r²SCAN-D4/SMD//B3LYP-D4 with no outer waters predicts that the aqueous half-reaction [WO3(OH)]⁻ + 2 H2O + H⁺ + e⁻ ⇌ [WO(OH)4(H2O)]⁻ (remark: the same calculation in ωB97M-V/SMD missed its lab check; the method's mean absolute error on like measurements is 0.26 V) has a standard reduction potential vs. SHE of -1.00 V.
r²SCAN-D4//ωB97X-D3(BJ) gives gaseous WF2Cl4 (name: tetrachlorodifluorotungsten) (remark: not checked against measurements) a vertical ionization potential of 10.79 eV, an adiabatic ionization energy of 10.32 eV, a vertical electron affinity of 3.55 eV, an AEA of 3.81 eV and an E(neutral) − E(anion) at the anion's equilibrium geometry of 3.94 eV.
r²SCAN on HSE06 geometries gives the point defect As_N in wurtzite AlN in P63mc (charge +1, spin 1/2, about C3v symmetry, nucleus: N with 4 Al at 1.85 to 1.90 Å, 3.1 Å from the atom with the most spin, mean of 3 alike) an e²Qq/h (¹⁴N) of 0.26 MHz and a N↑ − N↓ in the atom's Voronoi cell of 0.072 electrons.
DD-RSH-CAM gives the point defect O_N in ScAl7N8 in Cm (an ordered alloy, on the 2a site with 3 Al + 1 Sc neighbours at a mean 1.92 Å) (remark: a lower state may be missing; a charge may not be stable; this method missed its lab check) a transition level ε(1+/0) measured from the VBM of 5.35 eV, a donor ionization energy (1+/0) of 0.67 eV, an acceptor ionization energy (0/1-) of 5.50 eV and a transition level ε(0/1-) measured down from the CBM of 0.51 eV.
r²SCAN+rVV10 on rescaled r²SCAN geometries gives Cl trapped at a vacancy of C in TaC in Fm-3m (Cl next to 6 Ta and 12 C) (remark: not checked against measurements; the small cell strains the interstitial, raising its energy) a vacancy trapping energy of interstitial chlorine neglecting zero-point energy (positive when trapping is favorable) of 5.62 eV and a Cl–vacancy binding energy (relative to interstitial Cl, positive for attraction, with r2SCAN ZPE correction) of 5.62 eV.
ωB97X-D3(BJ) predicts that gaseous CoBr (name: cobalt monobromide) has a R_Co–Br of 2.237 Å.
rev-vdW-DF2 predicts that the band of the Si-H stretch of SiH bonded to two Cl and Si (one mode per cell) at the reacting site after the step SiH2Cl2(g) → SiHCl2* + H* (at the two atoms of one dimer (bare Si and bare Si)) on clean Si0.75Ge0.25(001)-2×1 (2.4 nm² cell) (remark: not checked against measurements; the product may have lower forms) has an out-of-plane IR intensity per cell of 0.4 km/mol.
r²SCAN on HSE06 geometries predicts that the point defect N_O in rutile GeO2 in P42/mnm (charge +2, spin 1/2, about C1 symmetry) (remark: this charge is never the stable one) has a net unpaired spin on all germanium atoms combined of 0.00 electrons, a net unpaired spin on all nitrogen atoms combined of 0.76 electrons and a net unpaired spin on all oxygen atoms combined of 0.23 electrons.
RPBE//PBE0-D3(BJ) gives the gas-phase reaction Ru(CH2CHCH2)2(cod) → Ru(CH2CHCH2)(cod) + CH2CHCH2 (cod: 1,5-cyclooctadiene) (remark: not checked against measurements) a ΔrH(298 K) of 150.7 kJ mol⁻¹.
r²SCAN predicts that sodium interstitial in amorphous TeO2 (charge +1, mean over cells) (remark: a learned potential made the glass) has a Bader charge of Na at the transition state of migration of 0.87 e, a M_tot at the migration TS of 0 Bohr magnetons, a nearest-neighbour distance of Na at the migration saddle point of 2.19 Å and an E_strain of the glass (transition state of migration) of 1.04 eV.
r²SCAN predicts that a freestanding 1.86 nm (100) film of NiAl in Pm-3m (13 atomic layers, both faces Al-terminated) has an optimized spacing between layers 1 and 2, counted from the top surface of 1.323 Å, an optimized spacing between layers 2 and 3, counted from the top surface of 1.493 Å and an optimized spacing between layers 3 and 4, counted from the top surface of 1.441 Å.
HSE06 on r²SCAN+rVV10 geometries gives monoclinic (P21/c) ZrO2 with Gd on 12.5% of the cation sites, Si on 6.25% of the cation sites and compensating vacancies on 3.12% of the O sites (stress-free, one quasi-random Zr26Gd4Si2O62 cell) (remark: not checked against measurements; the polar phase is strongly distorted; 4f levels left out) a HOMO energy relative to the polar Pca2_1 phase, anion-aligned of -0.02 eV and a conduction-band-minimum shift from the polar Pca21 phase's value, anion-aligned of -0.12 eV.
transition-state theory on PBE0-D3(BJ) gives the gas-phase reaction SiH2(NMe2)2 + H2O → SiH(NMe2)2(OH) + H2 (remark: not checked against measurements; the barrier from the reactants' complex may be much higher) a lg(k′/s⁻¹) at 200 °C and 100 Pa coreactant partial pressure, pseudo-first-order of -10.4, a lg(k′/s⁻¹) at 300 °C and 100 Pa coreactant partial pressure, pseudo-first-order of -8.2 and a lg(k′/s⁻¹) at 400 °C and 100 Pa coreactant partial pressure, pseudo-first-order of -6.7.
transition-state theory on rev-vdW-DF2//r²SCAN+rVV10 gives the reaction Si(OH)(OtBu)3 → Si(OH)(OtBu)2* + OtBu* (Si(OH)(OtBu)3 = tris(tert-butoxy)(hydroxy)silane) on pristine Mo(110) (1.12 nm² cell, gas at 10 Pa) (remark: this method missed its lab check on sticking probabilities; crowded by its periodic images; with estimated vibrations) a log10 of the reverse rate constant in s⁻¹ at 250 °C of -1.2 and a log10 of the reaction probability at 250 °C of 0.0.
RPBE//rev-vdW-DF2 gives CH2NH2 adsorbed on Si-terminated PtSi(011) (axes b < a < c) (remark: the same calculation in rev-vdW-DF2 missed its lab check) a formation energy relative to CH4(g), NH3(g) and H2(g) of 0.84 eV.
r²SCAN + Landauer transport predicts that substitutional S on Si sites at the (113) twin boundary in C54 TiSi2 (1.4 solute atoms per nm², with a the shortest axis and c the longest) (remark: this method missed its lab check on pure metals' clean boundaries; may not be converged) has an increase in resistance-area product over the clean boundary of 0.38 fΩ m², a RA of 2.05 fΩ m², a ⟨R⟩, average electron reflection probability of 55.3 % and a Landauer conductance divided by cross-sectional area of 0.2689 ×10¹⁵ S/m².
r²SCAN predicts that polar orthorhombic (Pca21) HfO2 with Zr on 25% of the cation sites, with the dopants filling adjacent cation planes in turn, normal to the polar phase's b axis (stress-free, Hf24Zr8O64 cell, single domain, axis 1 the long one and 3 along the polarization as counted from fluorite) (remark: not checked against measurements) has a d33 of -1.7 pm/V, a d31 of -3.6 pm/V, a d32 of -2.0 pm/V, a d15 of -3.2 pm/V, a d24 of 6.9 pm/V and a d33,f (clamped film, along c) of -3.32 pm/V.
transition-state theory on r²SCAN+rVV10 gives the reaction SiH4(g) → SiH3* + H* (dissociative adsorption) at the two atoms of one dimer (bare Si and bare Si) on clean Si(001)-2×1, with one Sb atom just under the site (2.36 nm² cell) (remark: this method missed its lab check on barriers; a barrierless path may exist; its electronic state is in doubt) a log10 of the reaction rate per free site in s⁻¹ from the gas at 1 Torr and 400 °C of 2.6, a log10 of the reaction rate per free site in s⁻¹ from the gas at 1 Torr and 600 °C of 2.7, a log10 of the reaction rate per free site in s⁻¹ from the gas at 1 Torr and 800 °C of 2.8, a log10 of the reaction rate per free site in s⁻¹ from the gas at 1 Torr and 1000 °C of 2.9, a log10 k (s⁻¹) for barrier crossing from the adsorbed state, 400 °C of 9.7 and a log10 k (s⁻¹) for barrier crossing from the adsorbed state, 600 °C of 10.2.
r²SCAN predicts that an In atom (bonded to 5 O and 1 H; to 6 O without the defect; 2.35 Å from the defect) at an O vacancy holding two H (charge +2; as one H on metal and a hydroxyl; the missing O was bonded to 2 In and 1 Ga; nearest metals Ga at 1.8 Å, In at 2.4 Å, Zn at 2.9 Å, In at 3.0 Å and In at 3.7 Å) in amorphous InGaZnO4 quenched at 270 K/ps (remark: such values missed their lab check, which had only other elements; a learned potential made the glass) has a quadrupole coupling constant C_Q of ¹¹⁵In of -320 MHz and an asymmetry parameter of the nuclear quadrupole interaction of 0.55.
r²SCAN gives an H2O impurity (one molecule, intact or as two OH) in amorphous 3:1:2 In-Ga-Zn oxide (at a site beside a void where it rests at charge 0 as two hydroxyls, with O bonded to Zn at 1.97 Å, Zn at 2.04 Å, In at 2.34 Å, and O bonded to Zn at 1.95 Å, Zn at 2.16 Å, In at 2.28 Å, Fermi level at the conduction band minimum, against water vapour) (remark: a learned potential made the glass; not checked against measurements, and a related check on crystals missed; without dispersion; one site in one model) an energy required to form the defect in charge state 0 of -0.75 eV.
PBE0-D3(BJ)//ωB97X-D3(BJ) gives dissociative electron attachment to gas-phase LaBr producing La⁻ and Br (remark: not checked against measurements; includes a large, rough spin-orbit shift; a ground state's spin is unsure; an atom's spin-orbit lowering may be too small) a 0 K thermochemical limit for the reaction of 4.05 eV.
optB88-vdW//rev-vdW-DF2 gives the splitting of surface-bound HI into adsorbed hydrogen and iodine atoms on Ru(0001) (remark: not checked against measurements) an energy of reaction with all species adsorbed separately of -2.32 eV.
r²SCAN+rVV10 predicts that the reaction NH3(g) → NH2* + H* (dissociative adsorption) at two neighbouring top atoms (bare Si and bare Si) on otherwise hydrogen-terminated Si(111) surface (1.15 nm² cell) has a r(N-Si), bond formed, in the product geometry of 1.73 Å and a r(H-Si), bond formed, in the product geometry of 1.50 Å.
harmonic transition-state theory on optB88-vdW//rev-vdW-DF2 predicts that the reaction SiHOH* → OH* + SiH* on Si-terminated Mo3Si(110) (remark: the same calculation in rev-vdW-DF2 missed its lab check on barriers) has a log10 kf(200 °C) in s⁻¹ of 7.7, a log10 kf(300 °C) in s⁻¹ of 8.5, a log10 kf(400 °C) in s⁻¹ of 9.1 and a log10(k_rev/s⁻¹) at 300 °C, per site at unit coverages of 10.0.